cubic CsI4Na3 (#221) was studied in MS2 (remark: doubtful: it includes the strain energy of another functional's geometry), where its mixing enthalpy with respect to Fm-3m NaI and Fm-3m CsI equals 127.5 meV atom⁻¹. tetragonal CsI2Na (#123) was studied in MS2 (remark: doubtful: it includes the strain energy of another functional's geometry), where its mixing enthalpy with respect to Fm-3m NaI and Fm-3m CsI equals 129.5 meV atom⁻¹.